Calculated properties

compound	symmetry	functional	result
Ag3LaSi	I4mm, no. 107	DFT-HSE06	density of states within about 0.2 eV of the Fermi level 0.392 states/eV per atom
Al2Y6O	Fm-3m, no. 225	WC	density of states within about 0.2 eV of the Fermi level 0.814 states/eV per atom
Ba2SrSc	Pmmm	DFT (LDA)	density of states within about 0.2 eV of the Fermi level 1.321 states/eV per atom; mean Fermi velocity 2.451 10⁵ m/s
CuRh2V	Ama2, no. 40	DFT-r2SCAN	density of states within about 0.2 eV of the Fermi level 0.494 states/eV per atom